Task: estimate the DD-RSH-CAM+SOC result for a Ge-for-Pb substitution (Ge(Pb)) (6-fold site) in lead sesquioxide (R-3) (1 in 16).
Answer: computed widest band gap in the vicinity of the Fermi level 2.525 eV and computed HOMO-LUMO energy gap ΔE_HL 2.525 eV

Task: estimate the WC result for a neutral Al-on-Ru antisite (next to 8 Al, 1 Co and 5 Ru) in Ru2CoCu2Al5 (P4mm) (40-atom cell, from the pure elements) (remark: doubtful: it includes the strain energy of another functional's geometry).
Answer: formation energy E_f 0.48 eV

Task: estimate the DFT (PBEsol) result for a Mg-for-Ag substitution (Mg(Ag)) (next to 12 Ag) in AuAg7 intermetallic (Fm-3m) (1 in 28).
Answer: substitutional energy -0.68 eV

Task: estimate the r²SCAN+rVV10 result for Mg2Ge2Se3Te3 (Cm) (remark: doubtful: it includes the strain energy of another functional's geometry).
Answer: ΔH_f -0.43 eV atom⁻¹

Task: estimate the HSE06 hybrid DFT result for an Al-for-Ga substitution (Al(Ga)) (16-fold site) in yttrium gallium nitride Y7Ga3N2 (P2/m) (1 in 6).
Answer: substitutional energy 0.33 eV

Task: estimate the MACE-MPA-0 (machine-learned potential) result for the iron cobalt germanide Fe2Co2Ge (R-3m).
Answer: softest optical mode frequency at q = 0 (negative if unstable) 173.2 cm^-1

Q: What does MACE-MPA-0 (machine-learned potential) give for the iron aluminum gallium boride Fe6Al2GaB6 (C2/m)?
A: The average volume per atom is 8.8 Å3/atom.

Q: What does r2SCAN meta-GGA give for Na substituting for Nb in Heusler NbCo2Al (Fm-3m) (1 in 8)?
A: The length of lattice vector a is 5.924 Å, the ⟨d⟩ from the doped site to its 8 NNs is 2.663 Å and the per-atom volume change ΔV/V_0 is -0.297 %.

Q: What does SevenNet-0 (machine-learned potential) give for ZrNbGa (I4/mmm)?
A: The B_0 is 109 GPa.

Q: What does r²SCAN+SOC give for S substituting for N in Yb2CN2O2 (P-3m1) (1 in 8) (remark: doubtful: it includes the strain energy of another functional's geometry)?
A: The substitutional energy is 0.35 eV.

Q: What does DFT (PBEsol) give for the (110) surface of Y5PtAu4 (P4/mmm) (10.0 Å film)?
A: The work function φ is 3.32 eV.

Task: estimate the DFT (PBEsol) result for the (001) surface of BaAg4Zn4 (I4/m) (9.1 Å film).
Answer: work function φ 4.36 eV

Task: estimate the SevenNet-l3i5 (machine-learned potential) result for a neutral vacancy on the Te sublattice (V(Te)) (site 1 of 4) in Ge8SSe3Te4 (Pm) (32-atom cell, from the pure elements) (remark: doubtful: it includes the strain energy of another functional's geometry).
Answer: formation energy E_f 1.62 eV

Task: estimate the TASK result for the Cs2PoAt6 (111) surface (Fm-3m) (20.7 Å film).
Answer: VBM depth below vacuum 5.67 eV

Task: estimate the r2SCAN meta-GGA result for a neutral vacancy on the In sublattice (V(In)) (site 2 of 2) in CuIn2Se3Cl (P1) (35-atom cell, from the pure elements).
Answer: formation energy E_f 2.70 eV

Task: estimate the DFT (PBEsol) result for a Br-for-C substitution (Br(C)) in alpha-yttrium dicarbide (1 in 16).
Answer: substitutional energy 2.30 eV

Task: estimate the r²SCAN+SOC result for the (110) surface of La2RuPd intermetallic (Fm-3m) (7.5 Å film) (remark: doubtful: it includes the strain energy of another functional's geometry).
Answer: E_surf 0.99 J m⁻²

Task: estimate the mBEEF result for Zn4Se5O3 (P-43m).
Answer: average volume per atom 16.9 Å3/atom

Task: estimate the DFT (PBEsol) result for Sc4AgIn2Ga intermetallic (R-3m).
Answer: density of states within about 0.2 eV of the Fermi energy 0.918 states/eV per atom, G_H 28.09 GPa, Hill Young's modulus E_H 75.58 GPa, C11 143.4 GPa, C12 58.86 GPa and C13 41.81 GPa

Q: What does r2SCAN meta-GGA give for a Se-for-P substitution (Se(P)) in NiAs-type aluminum phosphide (P63/mmc) (1 in 18) (remark: doubtful)?
A: The substitutional energy is -0.82 eV.

Q: What does r2SCAN meta-GGA give for Sc3Cu3SeS5 (P31m)?
A: The ΔH_f is -1.48 eV atom⁻¹.

Q: What does DFT-LDA give for a neutral vacancy on the S sublattice (V(S)) in Mo2SSe3 (P3m1) (24-atom cell, from the pure elements) (remark: doubtful: it includes the strain energy of another functional's geometry)?
A: The formation energy E_f is 3.85 eV.

Task: estimate the r2SCAN meta-GGA result for the (010) surface of titanium selenide Ti3Se4 (C2/m) (3.5 Å film).
Answer: density of states within about 0.2 eV of the Fermi energy 0.843 states/eV per atom

Q: What does DFT (PBEsol) give for a (001) film of Y2GeSb (about 8 Å thick (on the ordered crystal's own axes), with Lu for the outermost Y)?
A: The mean NN distance is 2.861 Å, the vertical distance between the top and bottom atoms is 6.808 Å and the shortest interatomic distance between a substituted site and the remainder of the film is 2.928 Å.

Q: What does HSEsol give for delta-AuSn (P63/mmc)?
A: The density of states within about 0.4 eV of the Fermi energy is 0.292 states/eV per atom.

Task: estimate the DFT (PBEsol) result for Mn12W2CrFe intermetallic (Imm2).
Answer: average volume per atom 11.4 Å3/atom

Task: estimate the r²SCAN+D3(BJ)-ATM result for a neutral Cd-on-Sn antisite (Cd(Sn)) in cadmium zinc tin oxide Cd3ZnSn2O8 (Imm2) (28-atom cell).
Answer: total spin moment per cell 2 μB and largest single-site spin moment (m_max) 0.371 μB

Task: estimate the r²SCAN+rVV10 result for a neutral Co vacancy (next to 11 Co and 1 Ge) in Co8Ge (I4/mmm) (27-atom cell).
Answer: density of states within about 0.4 eV of the Fermi energy 0.777 states/eV per atom, spin polarization P close to the Fermi level -63.15 %, total spin moment per cell 40.91 μB and largest single-site spin moment (m_max) 1.917 μB

Q: What does HSE06 hybrid DFT give for the (101) surface of Ca3Pd2 intermetallic (P4/mbm) (14.5 Å film)?
A: The computed E_gap is 0.00 eV.

Q: What does DD-RSH-CAM give for Sc substituting for W in 2H-WTe2 (P63/mmc) (1 in 8) (remark: doubtful)?
A: The total spin moment per cell is 1 μB and the largest single-site spin moment (m_max) is 0.249 μB.

Task: estimate the DFT (PBEsol) result for Sc4PtIn3 (P4/mmm).
Answer: softest optical mode frequency at q = 0 (negative if unstable) 50.95 cm^-1

Q: What does HSE06 hybrid DFT give for a neutral vacancy on the S sublattice (V(S)) (site 2 of 2) in La6RhP2S3 (C2/m) (36-atom cell, from the pure elements) (remark: doubtful: it includes the strain energy of another functional's geometry)?
A: The formation energy E_f is 5.00 eV.